First-principles data

rhombohedral AlInO3 (R32), R32 ordered phase, 88% dissimilar pairs by PBE -> crystal density 5.767 g cm⁻³, mean nearest-neighbour (NN) spacing 1.969 Å, a-axis length 5.217 Å, unit-cell parameter c 27.82 Å
GaSe (Fm-3m) by PBE+D3(BJ) -> crystal density 6.090 g cm⁻³, mean nearest-neighbour (NN) spacing 2.727 Å, a-axis length 5.453 Å, minimum pair distance r_min around Ga sites 2.727 Å; vs experiment: GaSe (hexagonal): density = 5.03 g/cm³ (300 K)
tetragonal AuCl2Na (P4/mmm) by r²SCAN -> crystal density 5.632 g cm⁻³, mean nearest-neighbour (NN) spacing 2.754 Å, a-axis length 3.946 Å, unit-cell parameter c 5.508 Å, average distance from the Au site to its 6 nearest neighbors 2.778 Å
trigonal Al2Na2SSe3 (P3m1) by PBE+D3(BJ) -> crystal density 3.147 g cm⁻³, mean nearest-neighbour (NN) spacing 2.382 Å, a-axis length 3.949 Å, unit-cell parameter c 14.42 Å, average distance from the Na site to its 4 nearest neighbors 2.847 Å
tetragonal NbO4Ti (P-4m2) by PBE -> crystal density 5.367 g cm⁻³, mean nearest-neighbour (NN) spacing 1.964 Å, a-axis length 3.481 Å, unit-cell parameter c 5.228 Å, average distance from the Ti site to its 4 nearest neighbors 1.968 Å
cubic O3PbZr (Pm-3m) by PBEsol -> crystal density 8.103 g cm⁻³, mean nearest-neighbour (NN) spacing 2.242 Å, a-axis length 4.141 Å, average distance from the Zr site to its 6 nearest neighbors 2.070 Å; vs experiment: density = 7.9826 g/cm³ (cubic perovskite, 520 K, X-ray density from lattice constant), a = 4.16 Å (cubic perovskite, paraelectric, 523 K)
lacunar spinel GaMo4Se8, (001) biaxial strain, ε = -0.8% by PBEsol -> crystal density 7.010 g cm⁻³, mean nearest-neighbour (NN) spacing 2.437 Å, shortest center-to-vertex distance in the Se coordination polyhedron 2.411 Å, first-shell Se bond distance (max.) 2.706 Å, perpendicular strain ε⊥ along the (001) normal 0.711 %
cubic NbO6Rb2Ta (Fm-3m) by PBE -> crystal density 6.662 g cm⁻³, mean nearest-neighbour (NN) spacing 2.203 Å, a-axis length 8.139 Å, average distance from the Rb site to its 12 nearest neighbors 2.878 Å
NaLiSe2 (P63/mmc) by PBEsol -> crystal density 3.616 g cm⁻³, mean nearest-neighbour (NN) spacing 2.679 Å, a-axis length 4.462 Å, unit-cell parameter c 10.01 Å, average distance from the Na site to its 6 nearest neighbors 2.862 Å
orthorhombic Al4Co2IrNi (Pmm2) by PBEsol -> crystal density 8.232 g cm⁻³, mean nearest-neighbour (NN) spacing 2.460 Å, a-axis length 2.880 Å, b 4.093 Å, unit-cell parameter c 8.158 Å, average distance from the Co site to its 14 nearest neighbors 2.650 Å
trigonal Al4N3P (P3m1) by PBE+D3(BJ) (remark: doubtful: the cell may not be fully relaxed) -> crystal density 2.181 g cm⁻³, unit-cell parameter c 32.60 Å
trigonal AlN6Sc5 (P31m) by PBEsol -> crystal density 3.668 g cm⁻³, mean nearest-neighbour (NN) spacing 2.051 Å, a-axis length 6.280 Å, unit-cell parameter c 4.451 Å, average distance from the Sc site to its 4 nearest neighbors 2.141 Å
orthorhombic AgAlPtRh (Pmmm) by r²SCAN -> crystal density 12.09 g cm⁻³, mean nearest-neighbour (NN) spacing 2.708 Å, average distance from the Rh site to its 12 nearest neighbors 2.769 Å
tetragonal FP2RbW (P4/mmm) by r²SCAN -> crystal density 5.777 g cm⁻³, mean nearest-neighbour (NN) spacing 2.507 Å, a-axis length 4.698 Å, average distance from the P site to its 2 nearest neighbors 2.349 Å
cubic La2O7Si2 (Fd-3m), uniaxial strain ε = -2.4% along [001] by PBE -> crystal density 5.854 g cm⁻³, mean nearest-neighbour (NN) spacing 1.968 Å, shortest center-to-vertex distance in the La coordination polyhedron 2.174 Å, first-shell La bond distance (max.) 2.174 Å, mean transverse normal strain 0.777 %; vs experiment: unstrained La2O7Si2 (monoclinic, P21/c): density = 4.85 g/cm³
trigonal Ge3Sn (P3m1) by PBEsol -> crystal density 5.436 g cm⁻³, mean nearest-neighbour (NN) spacing 2.524 Å, a-axis length 4.168 Å, unit-cell parameter c 13.67 Å, average distance from the Sn site to its 4 nearest neighbors 2.605 Å
tetragonal In3N6Sc2Y (I4mm) by PBEsol -> crystal density 6.760 g cm⁻³, mean nearest-neighbour (NN) spacing 2.262 Å, a-axis length 4.644 Å, unit-cell parameter c 27.67 Å
rhombohedral AlGa2LuO6 (R3) by PBE -> crystal density 6.889 g cm⁻³, mean nearest-neighbour (NN) spacing 1.958 Å, a-axis length 5.186 Å, unit-cell parameter c 13.58 Å, average distance from the Lu site to its 6 nearest neighbors 2.248 Å
La2ZnO4 (Cmce) by PBE -> crystal density 6.694 g cm⁻³, mean nearest-neighbour (NN) spacing 2.181 Å, a-axis length 5.563 Å, b 12.58 Å, unit-cell parameter c 5.773 Å, average distance from the Zn site to its 4 nearest neighbors 2.021 Å
tetragonal Cd8S3Se3Te2 (P4mm) by rev-vdW-DF2 -> crystal density 6.520 g cm⁻³, mean nearest-neighbour (NN) spacing 2.722 Å, a-axis length 4.023 Å, unit-cell parameter c 23.41 Å, average first-shell bond length around the Cd site 2.794 Å
monoclinic AlAs4Ga3 (Cc) by LDA -> crystal density 4.981 g cm⁻³, mean nearest-neighbour (NN) spacing 2.435 Å, a-axis length 7.939 Å, b 13.76 Å, unit-cell parameter c 7.653 Å, lattice angle β of the conventional cell 121.2 deg
cubic Ba2HfO6Zr (Fm-3m), uniaxial strain ε = -1.5% along [110] by PBE -> crystal density 7.135 g cm⁻³, mean nearest-neighbour (NN) spacing 2.264 Å, shortest center-to-vertex distance in the Hf coordination polyhedron 2.089 Å, first-shell Hf bond distance (max.) 2.104 Å, mean transverse normal strain 0.382 %
trigonal NbS2Se6W3 (P3m1) by PBE+D3(BJ) -> crystal density 8.404 g cm⁻³, mean nearest-neighbour (NN) spacing 2.507 Å, a-axis length 3.277 Å, unit-cell parameter c 25.13 Å, average distance from the Nb site to its 6 nearest neighbors 2.566 Å
GeBi3SbSe7 (P3m1) by rev-vdW-DF2 -> crystal density 6.928 g cm⁻³, mean nearest-neighbour (NN) spacing 2.869 Å, a-axis length 4.114 Å, unit-cell parameter c 22.47 Å, average first-shell bond length around the Se site 2.937 Å